{"compound": "BiO2S2Sb", "space_group": "Cmcm, no. 63", "method": "HSE", "remark": "doubtful: the cell and its end members may not have kept one structure", "energy relative to the composition-weighted average of BiSO and SbSO in their I4/mmm forms [meV atom⁻¹]": -19.43}